r²SCAN gives tetragonal ScMg8 (I4/mmm, tetragonal) a minimum eigenvalue of the electron-phonon resistivity tensor ρ_e-ph at 300 K of 9.16 uOhm cm.

r²SCAN gives monoclinic NaCa3Si2N5 (C2/c, monoclinic) a volume of 12.8 Å^3/atom.

r²SCAN+rVV10 predicts that EuGe2-type calcium disilicide (01-11) has a work function of 4.00 eV.

HSE predicts that orthorhombic BeB2C2 (Pmmn, orthorhombic) has a total magnetic moment per atom of 0.00 Bohr magnetons per atom.

r²SCAN gives hexagonal K2CO3 (potassium carbonate) (P63/mmc, hexagonal) a formation enthalpy of -1.90 eV/atom. Experimentally, K2CO3 (P21/c) has a formation enthalpy of -1151 kJ/mol (298 K).

r²SCAN gives orthorhombic Ba3Ga2N4 (Pnna, orthorhombic) a LTC in the direction of easiest heat flow at 300 K from the phonon Boltzmann equation at the r2SCAN level of 3.10 W/m-K.

a photodiode's simulation (drift-diffusion, with HSE06's gap and AMSET on r²SCAN's bands) gives orthorhombic Ca2HfO4 (Pbca, orthorhombic) a photodiode f_3dB of 2.06 GHz, a product of 3 dB bandwidth and QE of 2.06 GHz, a J_sat of 421.2 A/cm² and a quantum efficiency η at λ = 193 nm of 100 %.

r²SCAN predicts that orthorhombic Pd8AuTe2 (Pnma, orthorhombic) has a theoretical density of 11.89 g cm⁻³, a formation energy ΔE_cp relative to the most competing phases of 42 meV/atom, a cohesive energy per atom of 3.89 eV/atom and a density of states at the Fermi energy of 0.44 per eV per atom.